{"compound": "Ca2HgCdMo4O16", "space_group": "P-4", "system": "interstitial H", "method": "the study of a defect in HSE06 (with r2SCAN+rVV10's lattice and size correction)", "formation energy of interstitial H⁺ at the valence band maximum (HSE06, relative to H2 gas) [eV]": -2.12}
{"compound": "Li12Hg5CdSi6O24", "space_group": "#6", "system": "H interstitial", "method": "the study of a defect in HSE06 (with r2SCAN's lattice and size correction)", "formation energy of interstitial H⁺ at the valence band maximum (HSE06, relative to H2 gas) [eV]": -1.51}